First-principles data

Within r2SCAN + T-matrix and Boltzmann transport, a substitutional Cr impurity at the Al site in corundum (Al2O3) (neutral charge state, spin moment 3 μB, defect density 1×10²⁰ cm⁻³) (remark: this method missed its lab check; leaves out scattering by the defect's spin or reorientation) is found to have a mean defect-induced phonon scattering rate at 2 THz of 0.11 ns⁻¹, a mean defect-induced phonon scattering rate at 3 THz of 0.63 ns⁻¹, a mean defect-induced phonon scattering rate at 4 THz of 2.2 ns⁻¹, a mean defect-induced phonon scattering rate at 6 THz of 17 ns⁻¹, a mean defect-induced phonon scattering rate at 8 THz of 41 ns⁻¹ and a mean defect-induced phonon scattering rate at 12 THz of 44 ns⁻¹.
A substitutional Sc impurity at the In site in ZnInGaO4 in R3m, no. 160 (ordered structure, neutral charge state, defect concentration 1×10²⁰ cm⁻³) was studied in PBEsol (partly with r2SCAN force constants) + T-matrix and Boltzmann transport (remark: the same calculation in r2SCAN missed its lab check; the real, disordered material conducts heat much less well), where its mean defect-induced phonon scattering rate at 0.5 THz equals 0.0064 ns⁻¹, its mean defect-induced phonon scattering rate at 1 THz equals 0.10 ns⁻¹, its mean defect-induced phonon scattering rate at 1.5 THz equals 0.58 ns⁻¹, its mean defect-induced phonon scattering rate at 2 THz equals 1.4 ns⁻¹, its mean defect-induced phonon scattering rate at 3 THz equals 17 ns⁻¹ and its mean defect-induced phonon scattering rate at 4 THz equals 17 ns⁻¹.
Interstitial B in 3C-SiC in F-43m (charge +3, no free-carrier scattering, 1e20 defects/cm³) was studied in PBEsol (partly with r2SCAN force constants) + T-matrix and Boltzmann transport (remark: the same calculation in r2SCAN missed its lab check on dopants that give free carriers; the defect's scattering is probably a little low), where its mean defect-induced phonon scattering rate at 2 THz equals 0.029 ns⁻¹, its mean defect-induced phonon scattering rate at 3 THz equals 0.18 ns⁻¹, its mean defect-induced phonon scattering rate at 4 THz equals 0.71 ns⁻¹, its mean defect-induced phonon scattering rate at 6 THz equals 6.5 ns⁻¹, its mean defect-induced phonon scattering rate at 8 THz equals 68 ns⁻¹ and its mean defect-induced phonon scattering rate at 12 THz equals 180 ns⁻¹.
A substitutional Sb impurity at the In site in bixbyite In2O3 in Ia-3, no. 206 (In(S6) site, q = +2, without phonon-carrier scattering, n_def = 1e20 cm⁻³) was studied in r2SCAN + T-matrix and Boltzmann transport (remark: this method missed its lab check on dopants that give free carriers; the defect's scattering is probably a little low), where its mean defect-induced phonon scattering rate at 0.5 THz equals 0.0060 ns⁻¹, its mean defect-induced phonon scattering rate at 1 THz equals 0.096 ns⁻¹, its mean defect-induced phonon scattering rate at 1.5 THz equals 0.52 ns⁻¹, its mean defect-induced phonon scattering rate at 2 THz equals 1.8 ns⁻¹, its mean defect-induced phonon scattering rate at 3 THz equals 17 ns⁻¹ and its mean defect-induced phonon scattering rate at 4 THz equals 43 ns⁻¹.
Within PBEsol (partly with r2SCAN force constants) + T-matrix and Boltzmann transport, O at an interstitial site in wurtzite AlN in P6_3mc, no. 186 (defect charge -2, concentration 1e20 cm⁻³, carrier-phonon scattering not included) (remark: the same calculation in r2SCAN missed its lab check on dopants that give free carriers; the defect's scattering is probably a little low) is found to have a mean defect-induced phonon scattering rate at 2 THz of 4.3 ns⁻¹, a mean defect-induced phonon scattering rate at 3 THz of 38 ns⁻¹, a mean defect-induced phonon scattering rate at 4 THz of 250 ns⁻¹, a mean defect-induced phonon scattering rate at 6 THz of 150 ns⁻¹, a mean defect-induced phonon scattering rate at 8 THz of 150 ns⁻¹ and a mean defect-induced phonon scattering rate at 12 THz of 140 ns⁻¹.
Within HSE06 (partly with r2SCAN force constants) + T-matrix and Boltzmann transport, Cu at an interstitial site in monoclinic Ga2O3 (defect charge +1, concentration 1e20 cm⁻³, carrier-phonon scattering not included) (remark: the same calculation in r2SCAN missed its lab check on dopants that give free carriers; the defect's scattering is probably a little low; the longest shear waves are probably too slow) is found to have a mean defect-induced phonon scattering rate at 1 THz of 0.40 ns⁻¹.
Within r2SCAN + T-matrix and Boltzmann transport, a substitutional Mo impurity at the Ga site in α-GaN (q = +1, S = 2/2, without phonon–carrier scattering, n_def = 1×10²⁰ cm⁻³) (remark: this method missed its lab check on dopants that give free carriers; the defect's scattering is probably a little low; leaves out scattering by the defect's spin or reorientation) is found to have a mean defect-induced phonon scattering rate at 1 THz of 0.064 ns⁻¹, a mean defect-induced phonon scattering rate at 1.5 THz of 0.38 ns⁻¹, a mean defect-induced phonon scattering rate at 2 THz of 1.6 ns⁻¹, a mean defect-induced phonon scattering rate at 3 THz of 44 ns⁻¹, a mean defect-induced phonon scattering rate at 4 THz of 69 ns⁻¹ and a mean defect-induced phonon scattering rate at 6 THz of 30 ns⁻¹.
A substitutional Te impurity at the Sb site in zinc-blende GaSb in F-43m, no. 216 (defect charge +1, concentration 1e20 cm⁻³, carrier-phonon scattering not included) was studied in r2SCAN + T-matrix and Boltzmann transport (remark: this method missed its lab check on dopants that give free carriers; the defect's scattering is probably a little low), where its mean defect-induced phonon scattering rate at 0.5 THz equals 0.0065 ns⁻¹, its mean defect-induced phonon scattering rate at 1 THz equals 0.20 ns⁻¹, its mean defect-induced phonon scattering rate at 1.5 THz equals 3.8 ns⁻¹, its mean defect-induced phonon scattering rate at 2 THz equals 6.4 ns⁻¹ and its mean defect-induced phonon scattering rate at 3 THz equals 3.5 ns⁻¹.
Within r2SCAN + T-matrix and Boltzmann transport, a substitutional Na impurity at the Sn site in rutile SnO2 in P4_2/mnm, no. 136 (defect charge -3, concentration 1e20 cm⁻³, carrier-phonon scattering not included) (remark: this method missed its lab check on dopants that give free carriers; the defect's scattering is probably a little low; the change in the bonds probably reaches beyond the atoms calculated) is found to have a mean defect-induced phonon scattering rate at 1.5 THz of 1.6 ns⁻¹, a mean defect-induced phonon scattering rate at 2 THz of 5.2 ns⁻¹, a mean defect-induced phonon scattering rate at 3 THz of 56 ns⁻¹, a mean defect-induced phonon scattering rate at 4 THz of 95 ns⁻¹, a mean defect-induced phonon scattering rate at 6 THz of 170 ns⁻¹ and a mean defect-induced phonon scattering rate at 8 THz of 110 ns⁻¹.
Al on Ge's site in rutile GeO2 in P42/mnm (charge -1, no free-carrier scattering, 1e20 defects/cm³) was studied in r2SCAN + T-matrix and Boltzmann transport (remark: this method missed its lab check on dopants that give free carriers; the defect's scattering is probably a little low), where its mean defect-induced phonon scattering rate at 1.5 THz equals 0.081 ns⁻¹, its mean defect-induced phonon scattering rate at 2 THz equals 0.23 ns⁻¹, its mean defect-induced phonon scattering rate at 3 THz equals 1.0 ns⁻¹, its mean defect-induced phonon scattering rate at 4 THz equals 4.0 ns⁻¹, its mean defect-induced phonon scattering rate at 6 THz equals 36 ns⁻¹ and its mean defect-induced phonon scattering rate at 8 THz equals 62 ns⁻¹.
A substitutional H impurity at the As site in zinc-blende AlAs (zero net charge, vacancy-interstitial-type complex with hydrogen off-center, concentration 1x10^20 cm^-3) was studied in PBEsol (partly with r2SCAN force constants) + T-matrix and Boltzmann transport (remark: the same calculation in r2SCAN missed its lab check), where its mean defect-induced phonon scattering rate at 0.5 THz equals 0.12 ns⁻¹, its mean defect-induced phonon scattering rate at 1 THz equals 2.6 ns⁻¹, its mean defect-induced phonon scattering rate at 1.5 THz equals 34 ns⁻¹, its mean defect-induced phonon scattering rate at 2 THz equals 72 ns⁻¹, its mean defect-induced phonon scattering rate at 3 THz equals 100 ns⁻¹ and its mean defect-induced phonon scattering rate at 4 THz equals 89 ns⁻¹.
O on C's site in C in Fd-3m (charge +2, no free-carrier scattering, 1e20 defects/cm³) was studied in PBEsol (partly with r2SCAN force constants) + T-matrix and Boltzmann transport (remark: the same calculation in r2SCAN missed its lab check on dopants that give free carriers; from a small supercell, whose images affect the defect strongly), where its mean defect-induced phonon scattering rate at 4 THz equals 2.1 ns⁻¹, its mean defect-induced phonon scattering rate at 6 THz equals 26 ns⁻¹, its mean defect-induced phonon scattering rate at 8 THz equals 640 ns⁻¹, its mean defect-induced phonon scattering rate at 12 THz equals 45 ns⁻¹, its mean defect-induced phonon scattering rate at 16 THz equals 76 ns⁻¹ and its mean defect-induced phonon scattering rate at 24 THz equals 70 ns⁻¹.
A substitutional P impurity at the Hf site in baddeleyite-type HfO2 (defect charge +1, P in a relaxed off-site position, scattering by free carriers excluded, 1e20 defects per cm³) was studied in PBEsol (partly with r2SCAN force constants) + T-matrix and Boltzmann transport (remark: the same calculation in r2SCAN missed its lab check on dopants that give free carriers; the defect's scattering is probably a little low; the host's anharmonic force constants fit less well than usual), where its mean defect-induced phonon scattering rate at 1.5 THz equals 22 ns⁻¹, its mean defect-induced phonon scattering rate at 2 THz equals 91 ns⁻¹, its mean defect-induced phonon scattering rate at 3 THz equals 110 ns⁻¹, its mean defect-induced phonon scattering rate at 4 THz equals 120 ns⁻¹, its mean defect-induced phonon scattering rate at 6 THz equals 130 ns⁻¹ and its mean defect-induced phonon scattering rate at 8 THz equals 170 ns⁻¹.
Within PBEsol (partly with r2SCAN force constants) + T-matrix and Boltzmann transport, a substitutional Si impurity at the Sb site in AlSb in F-43m, no. 216 (defect charge -1, concentration 1e20 cm⁻³, carrier-phonon scattering not included) (remark: the same calculation in r2SCAN missed its lab check on dopants that give free carriers; the defect's scattering is probably a little low) is found to have a mean defect-induced phonon scattering rate at 0.5 THz of 0.050 ns⁻¹, a mean defect-induced phonon scattering rate at 1 THz of 0.92 ns⁻¹, a mean defect-induced phonon scattering rate at 1.5 THz of 7.5 ns⁻¹, a mean defect-induced phonon scattering rate at 2 THz of 32 ns⁻¹ and a mean defect-induced phonon scattering rate at 3 THz of 110 ns⁻¹.
Within HSE06 (partly with r2SCAN force constants) + T-matrix and Boltzmann transport, Fe at a substitutional site in diamond cubic Si (net charge -1, 1 unpaired e⁻, 1E20 defects/cc, free-carrier scattering omitted) (remark: the same calculation in r2SCAN missed its lab check on dopants that give free carriers; leaves out scattering by the defect's spin or reorientation; rough, as its electronic state depends on the k-points) is found to have a mean defect-induced phonon scattering rate at 1 THz of 7.1 ns⁻¹, a mean defect-induced phonon scattering rate at 1.5 THz of 150 ns⁻¹, a mean defect-induced phonon scattering rate at 2 THz of 610 ns⁻¹, a mean defect-induced phonon scattering rate at 3 THz of 140 ns⁻¹, a mean defect-induced phonon scattering rate at 4 THz of 160 ns⁻¹ and a mean defect-induced phonon scattering rate at 6 THz of 120 ns⁻¹.
A substitutional As impurity at the Zn site in B4 ZnO (defect charge +1, concentration 1e20 cm⁻³, carrier-phonon scattering not included) was studied in HSE06 (partly with r2SCAN force constants) + T-matrix and Boltzmann transport (remark: the same calculation in r2SCAN missed its lab check on dopants that give free carriers; the defect's scattering is probably a little low; the longest shear waves are probably too slow), where its mean defect-induced phonon scattering rate at 0.5 THz equals 0.25 ns⁻¹ and its mean defect-induced phonon scattering rate at 1 THz equals 3.6 ns⁻¹.
A substitutional H impurity at the As site in zinc-blende GaAs in F-43m, no. 216 (zero net charge, vacancy-interstitial-type complex with hydrogen off-center, concentration 1x10^20 cm^-3) was studied in HSE06 (partly with r2SCAN force constants) + T-matrix and Boltzmann transport (remark: the same calculation in r2SCAN missed its lab check; from a small supercell, whose images affect the defect strongly; rough, as an atom is too loosely held to be harmonic), where its mean defect-induced phonon scattering rate at 0.5 THz equals 0.59 ns⁻¹, its mean defect-induced phonon scattering rate at 1 THz equals 19 ns⁻¹, its mean defect-induced phonon scattering rate at 1.5 THz equals 160 ns⁻¹, its mean defect-induced phonon scattering rate at 2 THz equals 98 ns⁻¹, its mean defect-induced phonon scattering rate at 3 THz equals 94 ns⁻¹ and its mean defect-induced phonon scattering rate at 4 THz equals 190 ns⁻¹.
A substitutional Br impurity at the Ge site in zinc-blende Ge0.5Si0.5 (ordered cell, defect charge +1, defect density 1e20 cm⁻³, scattering by free carriers not included) was studied in HSE06 (partly with r2SCAN force constants) + T-matrix and Boltzmann transport (remark: the same calculation in r2SCAN missed its lab check on dopants that give free carriers; rough, as its electronic state depends on the k-points; the real, disordered material conducts heat much less well; rough, as an atom is too loosely held to be harmonic), where its mean defect-induced phonon scattering rate at 0.5 THz equals 0.074 ns⁻¹, its mean defect-induced phonon scattering rate at 1 THz equals 1.4 ns⁻¹, its mean defect-induced phonon scattering rate at 1.5 THz equals 27 ns⁻¹, its mean defect-induced phonon scattering rate at 2 THz equals 110 ns⁻¹, its mean defect-induced phonon scattering rate at 3 THz equals 96 ns⁻¹ and its mean defect-induced phonon scattering rate at 4 THz equals 100 ns⁻¹.
Within PBEsol (partly with r2SCAN force constants) + T-matrix and Boltzmann transport, a substitutional B impurity at the As site in zinc-blende InAs in F-43m, no. 216 (defect charge -2, concentration 1e20 cm⁻³, carrier-phonon scattering not included) (remark: the same calculation in r2SCAN missed its lab check on dopants that give free carriers; the defect's scattering is probably a little low; the host's gap nearly or wholly closes in this functional) is found to have a mean defect-induced phonon scattering rate at 0.5 THz of 0.062 ns⁻¹, a mean defect-induced phonon scattering rate at 1 THz of 2.1 ns⁻¹, a mean defect-induced phonon scattering rate at 1.5 THz of 40 ns⁻¹ and a mean defect-induced phonon scattering rate at 2 THz of 60 ns⁻¹.
A substitutional Sb impurity at the B site in cubic BP (neutral point defects, number density 1·10²⁰ cm⁻³) was studied in HSE06 (partly with r2SCAN force constants) + T-matrix and Boltzmann transport (remark: the same calculation in r2SCAN missed its lab check; rough, as its electronic state depends on the k-points), where its mean defect-induced phonon scattering rate at 1.5 THz equals 1.8 ns⁻¹, its mean defect-induced phonon scattering rate at 2 THz equals 47 ns⁻¹, its mean defect-induced phonon scattering rate at 3 THz equals 87 ns⁻¹, its mean defect-induced phonon scattering rate at 4 THz equals 27 ns⁻¹, its mean defect-induced phonon scattering rate at 6 THz equals 70 ns⁻¹ and its mean defect-induced phonon scattering rate at 8 THz equals 120 ns⁻¹.
Within PBEsol (partly with r2SCAN force constants) + T-matrix and Boltzmann transport, a substitutional Sn impurity at the Mg site in MgO in Fm-3m, no. 225 (defect charge +2, concentration 1e20 cm⁻³, carrier-phonon scattering not included) (remark: the same calculation in r2SCAN missed its lab check on dopants that give free carriers; the defect's scattering is probably a little low) is found to have a mean defect-induced phonon scattering rate at 2 THz of 1.8 ns⁻¹, a mean defect-induced phonon scattering rate at 3 THz of 14 ns⁻¹, a mean defect-induced phonon scattering rate at 4 THz of 110 ns⁻¹, a mean defect-induced phonon scattering rate at 6 THz of 150 ns⁻¹, a mean defect-induced phonon scattering rate at 8 THz of 90 ns⁻¹ and a mean defect-induced phonon scattering rate at 12 THz of 200 ns⁻¹.
Within HSE06 (partly with r2SCAN force constants) + T-matrix and Boltzmann transport, a substitutional Si impurity at the In site in zinc-blende InP (defect charge +1, concentration 1e20 cm⁻³, carrier-phonon scattering not included) (remark: the same calculation in r2SCAN missed its lab check on dopants that give free carriers; the defect's scattering is probably a little low) is found to have a mean defect-induced phonon scattering rate at 0.5 THz of 0.038 ns⁻¹, a mean defect-induced phonon scattering rate at 1 THz of 0.77 ns⁻¹, a mean defect-induced phonon scattering rate at 1.5 THz of 6.1 ns⁻¹, a mean defect-induced phonon scattering rate at 2 THz of 24 ns⁻¹ and a mean defect-induced phonon scattering rate at 3 THz of 76 ns⁻¹.
Within PBEsol (partly with r2SCAN force constants) + T-matrix and Boltzmann transport, a substitutional Cl impurity at the As site in cubic BAs in F-43m, no. 216 (neutral charge state, spin moment 2 μB, defect density 1×10²⁰ cm⁻³) (remark: the same calculation in r2SCAN missed its lab check; leaves out scattering by the defect's spin or reorientation; from a small supercell, whose images affect the defect strongly) is found to have a mean defect-induced phonon scattering rate at 1.5 THz of 0.80 ns⁻¹, a mean defect-induced phonon scattering rate at 2 THz of 2.7 ns⁻¹, a mean defect-induced phonon scattering rate at 3 THz of 57 ns⁻¹, a mean defect-induced phonon scattering rate at 4 THz of 73 ns⁻¹, a mean defect-induced phonon scattering rate at 6 THz of 57 ns⁻¹ and a mean defect-induced phonon scattering rate at 8 THz of 50 ns⁻¹.
Within HSE06 (partly with r2SCAN force constants) + T-matrix and Boltzmann transport, a substitutional Sb impurity at the In site in wurtzite InN (defect charge +2, concentration 1e20 cm⁻³, carrier-phonon scattering not included) (remark: the same calculation in r2SCAN missed its lab check on dopants that give free carriers; the defect's scattering is probably a little low) is found to have a mean defect-induced phonon scattering rate at 0.5 THz of 0.0051 ns⁻¹, a mean defect-induced phonon scattering rate at 1 THz of 0.088 ns⁻¹, a mean defect-induced phonon scattering rate at 1.5 THz of 0.47 ns⁻¹, a mean defect-induced phonon scattering rate at 2 THz of 1.8 ns⁻¹, a mean defect-induced phonon scattering rate at 3 THz of 20 ns⁻¹ and a mean defect-induced phonon scattering rate at 4 THz of 27 ns⁻¹.
Within r2SCAN + T-matrix and Boltzmann transport, a substitutional Mo impurity at the Al site in zinc-blende AlP in F-43m, no. 216 (q = +1, S = 2/2, without phonon–carrier scattering, n_def = 1×10²⁰ cm⁻³) (remark: this method missed its lab check on dopants that give free carriers; the defect's scattering is probably a little low; leaves out scattering by the defect's spin or reorientation) is found to have a mean defect-induced phonon scattering rate at 1 THz of 0.30 ns⁻¹, a mean defect-induced phonon scattering rate at 1.5 THz of 2.0 ns⁻¹, a mean defect-induced phonon scattering rate at 2 THz of 11 ns⁻¹, a mean defect-induced phonon scattering rate at 3 THz of 220 ns⁻¹, a mean defect-induced phonon scattering rate at 4 THz of 90 ns⁻¹ and a mean defect-induced phonon scattering rate at 6 THz of 72 ns⁻¹.
Within r2SCAN + T-matrix and Boltzmann transport, Cd at a substitutional site in diamond-cubic Ge (defect charge -2, concentration 1e20 cm⁻³, carrier-phonon scattering not included) (remark: this method missed its lab check on dopants that give free carriers) is found to have a mean defect-induced phonon scattering rate at 0.5 THz of 0.055 ns⁻¹, a mean defect-induced phonon scattering rate at 1 THz of 1.2 ns⁻¹, a mean defect-induced phonon scattering rate at 1.5 THz of 43 ns⁻¹, a mean defect-induced phonon scattering rate at 2 THz of 110 ns⁻¹, a mean defect-induced phonon scattering rate at 3 THz of 62 ns⁻¹ and a mean defect-induced phonon scattering rate at 4 THz of 9.8 ns⁻¹.
Y on Ga's site in zinc-blende GaP in F-43m (neutral, 1e20 defects/cm³) was studied in r2SCAN + T-matrix and Boltzmann transport (remark: this method missed its lab check), where its mean defect-induced phonon scattering rate at 0.5 THz equals 0.060 ns⁻¹, its mean defect-induced phonon scattering rate at 1 THz equals 1.3 ns⁻¹, its mean defect-induced phonon scattering rate at 1.5 THz equals 20 ns⁻¹, its mean defect-induced phonon scattering rate at 2 THz equals 220 ns⁻¹ and its mean defect-induced phonon scattering rate at 3 THz equals 78 ns⁻¹.
Within HSE06 (partly with r2SCAN force constants) + T-matrix and Boltzmann transport, P on Si's site in β-Si3N4 in P63/m (charge -1, P relaxed off the site, like an interstitial beside a vacancy, no free-carrier scattering, 1e20 defects/cm³) (remark: the same calculation in r2SCAN missed its lab check on dopants that give free carriers; the defect's scattering is probably a little low; this method makes the pure crystal's conductivity far too high) is found to have a mean defect-induced phonon scattering rate at 2 THz of 0.56 ns⁻¹, a mean defect-induced phonon scattering rate at 3 THz of 6.8 ns⁻¹, a mean defect-induced phonon scattering rate at 4 THz of 9.7 ns⁻¹, a mean defect-induced phonon scattering rate at 6 THz of 120 ns⁻¹, a mean defect-induced phonon scattering rate at 8 THz of 140 ns⁻¹ and a mean defect-induced phonon scattering rate at 12 THz of 130 ns⁻¹.
Cu on B's site in BN in F-43m (charge -2, no free-carrier scattering, 1e20 defects/cm³) was studied in PBEsol (partly with r2SCAN force constants) + T-matrix and Boltzmann transport (remark: the same calculation in r2SCAN missed its lab check on dopants that give free carriers; the defect's scattering is probably a little low; from a small supercell, whose images affect the defect strongly), where its mean defect-induced phonon scattering rate at 3 THz equals 0.80 ns⁻¹, its mean defect-induced phonon scattering rate at 4 THz equals 4.2 ns⁻¹, its mean defect-induced phonon scattering rate at 6 THz equals 440 ns⁻¹, its mean defect-induced phonon scattering rate at 8 THz equals 100 ns⁻¹, its mean defect-induced phonon scattering rate at 12 THz equals 66 ns⁻¹ and its mean defect-induced phonon scattering rate at 16 THz equals 130 ns⁻¹.